[HSE06 hybrid DFT] an O vacancy with added S near the interface of amorphous SiO2 on amorphous InGaZnO4, 1.3 Å into the amorphous InGaZnO4 from interface 1 (remark: one site in one model; shallow levels aren't counted; includes a wider rearrangement of the stack): stable charge state at the a-InGaZnO4 VBM = 4 e, equilibrium defect charge in the n-type limit, E_F = E_C of amorphous InGaZnO4 = 0.00 e